Computed values

| Crystal | Symmetry | Case | Theory | Remark | Result |
|---|---|---|---|---|---|
| interstitially incorporated H close to where an amorphous HfO2 film meets a single layer of WS2 | - | z = 6.0 Å into a-HfO2 (z = 0 at interface 1), nearest bonded atoms 1 O at q = +1 and 2 Hf at q = -1 | HSE06+D3(BJ) | one site in one model; one charge is only metastable; not converged with the cell's size; its depth differs with its charge; this method missed its lab check; includes rebonding | optical (0 → +1) transition level above the monolayer WS2 VBM -0.23 eV; structural relaxation energy after vertical charging, q = 0 to q = +1 4.93 eV; total mass-weighted displacement, +1/0 9.9 amu^½ Å |
| monoclinic ZrO2 | P21/c | Ni on Zr's site, charge +2, spin 1, about C1 symmetry, nucleus: O with 3 Zr at 2.03 to 2.21 Å, 2.79 Å from the atom with the most spin | DD-PBE0 on HSE06 geometries | a lower, rearranged state exists | isotropic part of the ¹⁷O hyperfine tensor -4.00 MHz; ¹⁷O anisotropic HFCC A_aniso (A∥ = A_iso + 2A_aniso) -3.77 MHz; net spin within the atom's Voronoi cell 0.045 electrons |
| LaF3(0001) | - | ligand transfer F* + MoO2Cl2 → Cl* + MoO2FCl, which hands Cl to a top La atom (originally bonded to 9 F), cell area 1.33 nm² | r²SCAN+rVV10 | other bonds change too | length of the newly formed Cl-La bond in the product 2.92 Å |
| clean Pt(111) | - | ordered monolayer of the carboxylic acid C12H22O2 (R-COOH → RCOO* + ½ H2, R = undec-10-enyl), molecular coverage 4.28 nm⁻², 2 per periodic cell | rev-vdW-DF2 | this kind of calculation missed its lab check; such changes were mostly too negative | coating-induced work function change -1.70 eV |
| hafnium(IV) oxide (HfO2) | Pca21, No. 29 | Al_{Hf}-N_{O}, charge -1, spin 1/2, on the O site with 3 Hf at a mean 2.10 Å, about C1 symmetry, nucleus: O with 3 Hf at 2.02 to 2.16 Å, 2.69 Å from the atom with the most spin | r²SCAN on HSE06 geometries | the electron may be partly the host's own | electric quadrupole interaction constant eQV_zz/h of O-17 1.53 MHz; net spin within the atom's Voronoi cell 0.045 electrons |
| Fe adatom on free-standing monolayer 2H-MoSe2 | - | - | DFT-HSE06 | the defect holds the carrier little better than the perfect sheet does; the same atoms are lower as another defect; such values missed their lab check | charge-state transition level (0/−) referenced to the VBM 2.15 eV; charge-state transition level (0/−) under the CBM -0.17 eV; CTL (0/-1) w.r.t. vacuum -3.57 eV |
| ordered Hf0.5Zr0.5O2 | Pc, No. 7 | Al_{Zr}-W_{Hf}, polar orthorhombic phase, Hf and Zr in alternate (001) planes, charge -2, spin 3/2, about C1 symmetry, nucleus: W with 6 O at 2.08 to 2.24 Å, part of the defect and with the most spin | DFT-HSE06 | transition-metal guests' couplings missed their lab check; much of the isotropic part may be the PAW potential's error; the PAW potential made test molecules' isotropic parts too large; the orbital term is left out, and may be large; the isotropic part lacks core polarization; in a test radical the isotropic part was over 25% off the all-electron value | isotropic component of the ¹⁸³W hyperfine interaction -144 MHz |
| InGaZnO4 (amorphous, quench rate = 270 K/ps) | - | O atom (of a hydroxyl; neighbours In at 2.15 Å (which has 5 O), Zn at 2.30 Å (5 O), In at 2.42 Å (5 O); H at 0.974 Å; 0.97 Å from the defect) at interstitial H (charge +1; as a hydroxyl; nearest metals Zn at 2.6 Å, In at 2.6 Å, In at 2.7 Å, Zn at 2.9 Å and Ga at 3.2 Å), 1 eV smearing, energy calibration from the experimental ZnO peak position | LAK with a full core hole on r²SCAN geometries | not checked against measurements; a learned potential made the glass; includes a lasting rearrangement of the glass | maximum cross-section σ_max of the 1st of 2 O K-edge absorption peaks 1.37 Mb; peak absorption cross section at the oxygen K edge (2nd peak out of 2) 0.81 Mb |